First-principles data

crystal & system & theory & remark & result \\
\hline
In2O3(111) (bixbyite, hydroxylated, bridging OH: 3.4 nm⁻²) & surface In atom (bonded to 5 O; 1.3 Å below the adsorbate-free surface's top heavy atom) beside the adsorbed product of the step O-H* + ZrCp(NMe2)3 → O-Zr(C5H5)(NMe2)2* + HNMe2, θ = 0.56 nm⁻² & PBEsol ΔSCF on r2SCAN+rVV10 geometries & its lab check passed, but had no case like this; the product may have lower forms & In 3d5/2 BE shift from the substrate signal 0.16 eV \\
InP(110) (clean surface) & surface In atom (bonded to 3 P, and to N of the adsorbate; 0.3 Å below the adsorbate-free surface's top heavy atom) beside intact adsorbed SiMe3(NMe2), θ = 0.68 nm⁻² & r2SCAN ΔSCF on r2SCAN+rVV10 geometries & its lab check passed, but had no case like this & In 3d5/2 BE shift from the substrate signal 0.06 eV; initial-state component of the In 3d5/2 binding energy shift with respect to the substrate line -0.14 eV; ΔBE_final(In 3d5/2) vs. substrate peak 0.20 eV \\